DFT results

Calculations on the reaction Ru(tmm)(CO)3 → Ru(tmm)(CO)2* + CO* (Ru(tmm)(CO)3 = tricarbonyl(trimethylenemethane)ruthenium) at a full inhibitor layer of benzotriazole (bound by benzotriazole → C6H4N3* + ½ H2; 4.7 per nm²) on clean Cu(111) (in-plane cell area 1.48 nm², pressure of the gas 10 Pa) with transition-state theory on r2SCAN+rVV10 (remark: not checked against measurements; a surface atom is drawn up, over an unknown barrier; from a constrained structure, not a true saddle; the final products' energy is unknown; with estimated vibrations) yield a log10(net TOF / s⁻¹) at 150 °C, without competing reactions of -33.6, a log10(net TOF / s⁻¹) at 250 °C, without competing reactions of -27.4 and a log10(net TOF / s⁻¹) at 350 °C, without competing reactions of -23.2.
With transition-state theory on r2SCAN+rVV10, we obtain for the reaction O-[C4H12NSi]* + Hf(NO3)4 → O-Hf(NO3)3* + [C4H12NSi]NO3 at a full inhibitor layer of bis(dimethylamino)dimethylsilane (bound by SiMe2(NMe2)2 + H* → SiC4H12N* + C2H7N; 1.7 per nm²) on amorphous HfO2 with 6.7 OH per nm² (1.19 nm² cell, gas at 10 Pa) (remark: not checked against measurements; an unconfirmed saddle; one patch of a glass that a learned potential made; with estimated vibrations) a log10(net TOF / s⁻¹) at 150 °C, without competing reactions of -20.1, a log10(net TOF / s⁻¹) at 250 °C, without competing reactions of -17.0 and a log10(net TOF / s⁻¹) at 350 °C, without competing reactions of -14.9.
With transition-state theory on r2SCAN+rVV10, we obtain for the reaction Ru(PhEt)(Et-chd·H)* + H2 → RuH(PhEt)(Et-chd·H)* + H* (with that H on an atom that held the fragment) on β-Si3N4(0001) with 6.0 OH and 6.0 NH per nm², carrying the product of O-H* + Ru(PhEt)(Et-chd) → O-Ru(PhEt)(Et-chd·H)* (in-plane cell area 1.50 nm², pressure of the gas 10 Pa) (remark: not checked against measurements; a by-product's leaving isn't counted; a lower path may exist; a product has no bond to the surface, and might desorb; other bonds change too; the product can fall back, so it assumes a further step that takes 1 s; the slab has a lower form; with estimated vibrations) a log10(net TOF / s⁻¹) at 150 °C, without competing reactions of -7.3, a log10(net TOF / s⁻¹) at 250 °C, without competing reactions of -5.3, a log10(net TOF / s⁻¹) at 350 °C, without competing reactions of -5.0 and a log10(net TOF / s⁻¹) at 450 °C, without competing reactions of -5.8.
Calculations on the reaction butanal → C4H7O* + H* (by C-H scission, with the H going to the surface's N) on bare cubic-phase TaN(100) with a distortion (in-plane cell area 1.54 nm², pressure of the gas 10 Pa) with transition-state theory on r2SCAN+rVV10 (remark: this method missed its lab check on sticking probabilities; a bond of the adsorbed molecule is much longer than in the gas; its electronic state is in doubt; the ideal slab's distortion is peculiar to this cell; the product can fall back, so it assumes a further step that takes 1 s) yield a log10(net TOF / s⁻¹) at 150 °C, without competing reactions of -11.6, a log10(net TOF / s⁻¹) at 250 °C, without competing reactions of -9.6, a log10(net TOF / s⁻¹) at 350 °C, without competing reactions of -8.2 and a log10(net TOF / s⁻¹) at 450 °C, without competing reactions of -7.2.
Calculations on the reaction [C5H7O2]* + Zr(NMe2)4 → NMe2* + [C5H7O2]Zr(NMe2)3* (Zr(NMe2)4 = tetrakis(dimethylamido)zirconium) at a full inhibitor layer of acetylacetone (enol) (bound by Hacac → C5H7O2* + ½ H2; 3.4 per nm²), less one molecule per cell, on pristine (100) surface of TiN (in-plane cell area 1.78 nm², pressure of the gas 10 Pa) with transition-state theory on r2SCAN+rVV10 (remark: not checked against measurements; from a constrained structure, not a true saddle; other bonds change too; the product can fall back, so it assumes a further step that takes 1 s; the top may be a constrained point on the way into the layer; with estimated vibrations) yield a log10(net TOF / s⁻¹) at 150 °C, without competing reactions of -17.7 and a log10(net TOF / s⁻¹) at 250 °C, without competing reactions of -15.9.
Calculations on the reaction O-H* + SiH(NMe2)3 → O-SiH(NMe2)2* + HNMe2 (SiH(NMe2)3 = tris(dimethylamino)silane) at a full inhibitor layer of (dimethylamino)trimethylsilane (bound by SiMe3(NMe2) + H* → SiC3H9* + C2H7N; 0.7 per nm²) on amorphous SiO2 with a methylated surface, used as a model of SiOCH, having 2.8 Si-CH3 and 1.4 OH per square nanometer (in-plane cell area 1.45 nm², pressure of the gas 10 Pa) with transition-state theory on ωB97M-V//r2SCAN+rVV10 (remark: not checked against measurements; one patch of a glass that a learned potential made; the slab may have a lower form; with estimated vibrations) yield a log10(net TOF / s⁻¹) at 150 °C, without competing reactions of -18.5, a log10(net TOF / s⁻¹) at 250 °C, without competing reactions of -15.5 and a log10(net TOF / s⁻¹) at 350 °C, without competing reactions of -13.6.
With transition-state theory on r2SCAN+rVV10, we obtain for the reaction Ru(dmbd)(CO)2* + H2 → Ru(dmbd)(CO)2(H2) (which leaves the surface) on amorphous MoO3 with 4.1 OH per nm² (a model of molybdenum's native oxide), carrying the product of Ru(dmbd)(CO)3 → Ru(dmbd)(CO)2* + CO (in-plane cell area 1.46 nm², pressure of the gas 10 Pa) (remark: not checked against measurements; a lower path may exist; a spin crossing wasn't calculated; a structure isn't fully relaxed; its electronic state is in doubt; no saddle was found; one patch of a glass that a learned potential made; the precursor's own reaction is doubtful) a log10(net TOF / s⁻¹) at 150 °C, without competing reactions of -7.4, a log10(net TOF / s⁻¹) at 250 °C, without competing reactions of -4.6, a log10(net TOF / s⁻¹) at 350 °C, without competing reactions of -2.7 and a log10(net TOF / s⁻¹) at 450 °C, without competing reactions of -1.3.
With transition-state theory on r2SCAN+rVV10, we obtain for the reaction MoF6 → MoF5* + F* on bare Ru(10-10) (0.92 nm² cell, gas at 10 Pa) (remark: this method missed its lab check on sticking probabilities; r2SCAN+rVV10's magnetism here may be an artefact) a log10(net TOF / s⁻¹) at 150 °C, without competing reactions of 4.2, a log10(net TOF / s⁻¹) at 250 °C, without competing reactions of 4.2, a log10(net TOF / s⁻¹) at 350 °C, without competing reactions of 4.1 and a log10(net TOF / s⁻¹) at 450 °C, without competing reactions of 4.1.
Calculations on the reaction Ru(tmm)(CO)3 → Ru(tmm)(CO)3* (between the inhibitors; Ru(tmm)(CO)3 = tricarbonyl(trimethylenemethane)ruthenium) at a full inhibitor layer of butanal (bound by butanal → C4H7O* + ½ H2; 4.0 per nm²), less one molecule per cell, on clean W(110) (in-plane cell area 1.48 nm², pressure of the gas 10 Pa) with transition-state theory on optB88-vdW//r2SCAN+rVV10 (remark: not checked against measurements; from a constrained structure, not a true saddle; the inhibitors move aside, over an unknown barrier; the top may be a constrained point on the way into the layer; the top may be too high; with estimated vibrations) yield a log10(net TOF / s⁻¹) at 150 °C, without competing reactions of -7.0, a log10(net TOF / s⁻¹) at 250 °C, without competing reactions of -6.2 and a log10(net TOF / s⁻¹) at 350 °C, without competing reactions of -5.7.
Calculations on the reaction MoO2Cl* + H2 → MoHOCl(OH)* on wurtzite CoO(0001) with 5.7 bridging OH per nm² (a model of cobalt's native oxide), carrying the product of MoO2Cl2 → MoO2Cl* + Cl* (1.40 nm² cell, gas at 10 Pa) with transition-state theory on HSE06-D3(BJ)//r2SCAN+rVV10 (remark: not checked against measurements; other bonds change too; the product can fall back, so it assumes a further step that takes 1 s; with estimated vibrations) yield a log10(net TOF / s⁻¹) at 150 °C, without competing reactions of -21.0, a log10(net TOF / s⁻¹) at 250 °C, without competing reactions of -16.6, a log10(net TOF / s⁻¹) at 350 °C, without competing reactions of -15.3 and a log10(net TOF / s⁻¹) at 450 °C, without competing reactions of -14.8.
Calculations on the reaction F* + Hf(MeCp)2Me(OMe) → OMe* + Hf(MeCp)2MeF (Hf(MeCp)2Me(OMe) = methoxo(methyl)bis(methylcyclopentadienyl)hafnium) on fluorine-functionalized amorphous Al2O3 at a coverage of 7.2 F/nm² (in-plane cell area 2.22 nm², pressure of the gas 10 Pa) with transition-state theory on rev-vdW-DF2//r2SCAN+rVV10 (remark: this method missed its lab check on sticking probabilities; a higher saddle may lie on the way; one patch of a glass that a learned potential made; the slab has a lower form) yield a log10(net TOF / s⁻¹) at 150 °C, without competing reactions of -2.1, a log10(net TOF / s⁻¹) at 250 °C, without competing reactions of 0.6, a log10(net TOF / s⁻¹) at 350 °C, without competing reactions of 0.7 and a log10(net TOF / s⁻¹) at 450 °C, without competing reactions of 0.0.
Calculations on the reaction Si(nPr)(OMe)3 → Si(nPr)(OMe)2* + OMe* (with one of the surface's OH pulled off it and onto the Si in the product's settled form, so that the unit has no bond to the surface; Si(nPr)(OMe)3 = trimethoxy(propyl)silane) on Cu2O(100) slab with 5.6 bridge-bonded OH per nm² (native Cu oxide model) (in-plane cell area 1.43 nm², pressure of the gas 10 Pa) with transition-state theory on HSE06-D3(BJ)//r2SCAN+rVV10 (remark: r2SCAN+rVV10 missed its lab check on sticking probabilities; a lower path may exist; a product has no bond to the surface, and might desorb; the product can fall back, so it assumes a further step that takes 1 s; with estimated vibrations) yield a log10(net TOF / s⁻¹) at 150 °C, without competing reactions of -6.6, a log10(net TOF / s⁻¹) at 250 °C, without competing reactions of -6.3, a log10(net TOF / s⁻¹) at 350 °C, without competing reactions of -7.4 and a log10(net TOF / s⁻¹) at 450 °C, without competing reactions of -8.8.
Calculations on the reaction Si-H* + MoOCl4 → Si-(MoOCl4·H)* on Si(100)-(2×1) surface with one NH2 and one H per dimer and all NH2 groups aligned on one side of the row (in-plane cell area 1.18 nm², pressure of the gas 10 Pa) with transition-state theory on HSE06-D3(BJ)//r2SCAN+rVV10 (remark: r2SCAN+rVV10 missed its lab check on sticking probabilities; an electron probably moves on adsorption; the product can fall back, so it assumes a further step that takes 1 s; with estimated vibrations) yield a log10(net TOF / s⁻¹) at 150 °C, without competing reactions of -9.0, a log10(net TOF / s⁻¹) at 250 °C, without competing reactions of -7.5, a log10(net TOF / s⁻¹) at 350 °C, without competing reactions of -6.9 and a log10(net TOF / s⁻¹) at 450 °C, without competing reactions of -7.7.
Calculations on the reaction ZnEt2 → C4H9Zn* + H* (by C-H scission; ZnEt2 = diethylzinc) at a full inhibitor layer of butanethiol (bound by BuSH → C4H9S* + ½ H2; 5.9 per nm²) on clean Mo(110) (in-plane cell area 1.54 nm², pressure of the gas 10 Pa) with transition-state theory on r2SCAN+rVV10 (remark: not checked against measurements; assumes that the H is carried off; from a constrained structure, not a true saddle; other bonds change too; the inhibitors move aside, over an unknown barrier; the top may be a constrained point on the way into the layer; with estimated vibrations) yield a log10(net TOF / s⁻¹) at 150 °C, without competing reactions of -19.7, a log10(net TOF / s⁻¹) at 250 °C, without competing reactions of -16.0 and a log10(net TOF / s⁻¹) at 350 °C, without competing reactions of -13.5.